Computed values

orthorhombic Ga$_{7}$AlAs$_{8}$ (space group Cmm2), carbon dopant on an arsenic site (site 1 of 4), 1 out of 16 | PBEsol (remark: doubtful) | substitutional energy: 2.33 eV
HfGeO4 (space group I41/a), Br substituting for O, 1 in 16 | r²SCAN+D3(BJ)-ATM (remark: doubtful: it includes the strain energy of another functional's geometry) | substitutional energy: 7.30 eV
triclinic ZnN$_{6}$ (space group P1), indium dopant on a zinc site, 1 out of 4 | PBEsol (remark: doubtful: the cell isn't fully relaxed) | substitutional energy: 1.56 eV
MgCuVO4 (space group Cmcm), S substituting for O (4-fold site), 1 in 16 | r²SCAN+rVV10 | substitutional energy: 3.06 eV
hexagonal Zr$_{2}$N$_{2}$Se (space group P6$_{3}$/mmc), germanium dopant on a nitrogen site, 1 out of 16 | HSE06 (remark: doubtful: it includes the strain energy of another functional's geometry) | substitutional energy: 6.82 eV
MgZnS2 (space group Pna21), O substituting for S (site 2 of 2), 1 in 16 | LDA (remark: doubtful: it includes the strain energy of another functional's geometry) | substitutional energy: -1.74 eV
monoclinic HfTiS$_{2}$Se$_{2}$ (space group P2/m), antimony dopant on a titanium site, 1 out of 4 | MACE-MPA-0 (machine-learned potential) (remark: doubtful: it includes the strain energy of another functional's geometry) | substitutional energy: 3.52 eV
tetragonal Al$_{4}$AsSb$_{3}$ (space group I-42m), zinc dopant on an aluminum site (site 1 of 2), 1 out of 16 | PET-OMat-S+D3(BJ) (machine-learned potential) | substitutional energy: 0.50 eV
tetragonal Mg$_{3}$Pt$_{12}$Au (space group P4/mmm), zinc dopant on a magnesium site (site 1 of 2), 1 out of 6 | r²SCAN+D3(BJ)+SOC (remark: doubtful: it includes the strain energy of another functional's geometry) | substitutional energy: 1.07 eV
trigonal Co$_{2}$AlSi$_{2}$ (space group P-3m1), platinum dopant on an aluminum site, 1 out of 6 | PBEsol | substitutional energy: 1.64 eV
Y2PdIn8 (space group P4/mmm), Ag substituting for In (site 1 of 3), 1 in 24 | r2SCAN (remark: doubtful) | substitutional energy: 0.25 eV
rhombohedral Pt$_{3}$In$_{4}$ (space group R-3m), magnesium dopant on an indium site (7-fold site), 1 out of 16 | HSE06 | substitutional energy: -0.35 eV
tetragonal Ca$_{4}$AuBi$_{3}$ (space group P4/mmm), mercury dopant on a gold site, 1 out of 4 | optB86b-vdW (remark: doubtful: it includes the strain energy of another functional's geometry) | substitutional energy: 0.39 eV
orthorhombic Ga$_{5}$AlSb$_{6}$ (space group Pmm2), silicon dopant on an aluminum site, 1 out of 4 | HSE06 (remark: doubtful) | substitutional energy: 1.87 eV
C15 NbCr2 (space group Fd-3m), Si substituting for Cr, 1 in 16 | PBEsol | substitutional energy: -1.92 eV
monoclinic Rb$_{2}$AcLaS$_{4}$ (space group P2/m), chlorine dopant on a sulfur site (next to 2 Ac, 1 La and 3 Rb), 1 out of 16 | r²SCAN+D3(BJ) | substitutional energy: 0.59 eV